DFT results

Within HSE06, bismuth at the tellurium position (Bi$_{Te}$) in a sheet of Pt$_3$TeSe$_5$ (1 of 4 replaced) is found to have a calculated widest gap near the Fermi level of 1.222 eV and a calculated gap between filled and empty levels of 0.000 eV.

Within r2SCAN, a neutral copper vacancy defect (Vac$_{Cu}$) in LiSr$_2$CuO$_4$ (space group No. 123) (cell size N$_{atoms}$ = 32) (remark: doubtful: the moment doesn't fit the electron count, so bands are partly filled on this k-mesh) is found to have a calculated widest gap near the Fermi level of 0.443 eV and a calculated gap between filled and empty levels of 0.000 eV.

A neutral sulfur vacancy defect (Vac$_{S}$) (site 4 of 4) in AgS$_2$ (space group No. 9) (cell size N$_{atoms}$ = 36) was studied in HSE06, where its calculated widest gap near the Fermi level equals 2.086 eV and its calculated gap between filled and empty levels equals 2.086 eV.

Yttrium at the lanthanum position (Y$_{La}$) in NaCaLaF$_6$ (space group No. 143) (1 of 6 replaced) was studied in HSE06, where its calculated widest gap near the Fermi level equals 9.565 eV and its calculated gap between filled and empty levels equals 9.565 eV.

Within HSE06, a neutral Y-on-Ru antisite (site 1 of 2) in Y3RuO6 (space group R-3) (40-atom cell) (remark: doubtful) is found to have a calculated widest gap near the Fermi level of 1.459 eV.

Within SCAN, a neutral magnesium vacancy defect (Vac$_{Mg}$) (site 1 of 3) in Mg$_3$Cd$_3$S$_5$Se (space group No. 6) (cell size N$_{atoms}$ = 24) (remark: doubtful: the moment doesn't fit the electron count, so bands are partly filled on this k-mesh) is found to have a calculated widest gap near the Fermi level of 1.515 eV and a calculated gap between filled and empty levels of 0.000 eV.

Phosphorus at the oxygen position (P$_{O}$) in corundum-type Ga$_2$O$_3$ (1 of 24 replaced) was studied in DD-RSH-CAM, where its calculated widest gap near the Fermi level equals 2.859 eV, its calculated gap between filled and empty levels equals 2.859 eV, its net spin moment of the cell equals 1 μB and its largest spin moment on one atom equals 0.393 μB. As measured, undoped Ga2O3 (α, corundum, R-3c) has a band gap of 5.1 eV.

Within HSE06, Co substituting for Fe in LiMgFeO3 (space group C2) (1 in 8) (remark: doubtful) is found to have a calculated widest gap near the Fermi level of 2.718 eV.

Within r2SCAN+rVV10, iodine at the sulfur position (I$_{S}$) (next to 2 Pd and 1 S) in PtPdS$_4$ (space group No. 14) (6.25% I substitution) is found to have a calculated widest gap near the Fermi level of 0.480 eV and a calculated gap between filled and empty levels of 0.480 eV.

Te substituting for Cu (site 1 of 2) in Cu3PS4 (space group Pmn21) (1 in 12) was studied in HSE06, where its calculated widest gap near the Fermi level equals 1.050 eV, its calculated gap between filled and empty levels equals 1.050 eV, its net spin moment of the cell equals 1 μB and its largest spin moment on one atom equals 0.477 μB.

Within BEEF-vdW, nitrogen at the oxygen position (N$_{O}$) (site 3 of 3) in BeV$_2$O$_6$ (space group No. 5) (8.33% N substitution) (remark: doubtful) is found to have a calculated widest gap near the Fermi level of 1.102 eV.

Within HSE06, scandium at the gallium position (Sc$_{Ga}$) in rhombohedral perovskite LaGaO$_3$ (1 of 6 replaced) is found to have a calculated widest gap near the Fermi level of 5.706 eV and a calculated gap between filled and empty levels of 5.706 eV. Measurements on undoped LaGaO3 (orthorhombic perovskite, Pnma) find a band gap of 4.4 eV.